First-principles data

r²SCAN+U+rVV10 shifted to the HSE06 gap run on Fr4CoO4 (space group C2/m) finished: refractive index at 589 nm (at 30° from a) = 1.90, refractive index at 589 nm (along b) = 2.29, refractive index at 589 nm (at 51° from c) = 2.31
r²SCAN shifted to the HSE06 gap run on monoclinic Sr2PtSbO6 (space group C2/m, no. 12) finished: refractive index at 589 nm (at 3° from a) = 2.02, refractive index at 589 nm (nearly perpendicular to the ab plane) = 2.59, refractive index at 589 nm (along b) = 5.57
r²SCAN shifted to the HSE06 gap run on Cu4Zr7S16 (space group R3m) finished: refractive index at 589 nm (across c) = 3.63, refractive index at 589 nm (along c) = 3.54
r²SCAN shifted to the HSE06 gap run on orthorhombic SrLaCuAlO5 (space group Pbcm, no. 57) finished: refractive index at 589 nm (along a) = 1.84, refractive index at 589 nm (along b) = 2.23, refractive index at 589 nm (along c) = 2.19
r²SCAN shifted to the HSE06 gap run on monoclinic CaRhF6 (space group C2/m, no. 12) finished: refractive index at 589 nm (at 8° from a) = 1.55, refractive index at 589 nm (at 30° from b) = 1.62, refractive index at 589 nm (at 42° from c) = 1.64
r²SCAN+rVV10 shifted to the HSE06 gap run on rhombohedral ordered Cs0.375Rb0.125K0.5Br (space group R-3m, no. 166) finished: refractive index at 589 nm (across c) = 1.64, refractive index at 589 nm (along c) = 1.65
r²SCAN+rVV10 shifted to the HSE06 gap run on rhombohedral Cs4PtAs2 (space group R-3m, no. 166) finished: refractive index at 589 nm (across c) = 2.24, refractive index at 589 nm (along c) = 0.62
r²SCAN+rVV10 shifted to the HSE06 gap run on orthorhombic Y(NH3)(BH4)3 (space group Cmc21, no. 36) finished: refractive index at 589 nm (along a) = 1.69, refractive index at 589 nm (along b) = 1.70, refractive index at 589 nm (along c) = 1.67
r²SCAN shifted to the HSE06 gap run on orthorhombic Na2Ga2SiS6 (space group Fdd2, no. 43) finished: refractive index at 589 nm (along a) = 2.18, refractive index at 589 nm (along b) = 2.16, refractive index at 589 nm (along c) = 2.15
r²SCAN shifted to the HSE06 gap run on orthorhombic MgGaAlS4 (space group Imma, no. 74) finished: refractive index at 589 nm (along a) = 2.58, refractive index at 589 nm (along b) = 2.53, refractive index at 589 nm (along c) = 2.57
r²SCAN+rVV10 shifted to the HSE06 gap run on rhombohedral K4La3NpSe8 (space group R-3m, no. 166) finished: refractive index at 589 nm (across c) = 2.60, refractive index at 589 nm (along c) = 2.23
r²SCAN shifted to the HSE06 gap run on trigonal ordered Mg0.125Zn0.875O (space group P3m1, no. 156) finished: refractive index at 589 nm (across c) = 1.96, refractive index at 589 nm (along c) = 1.97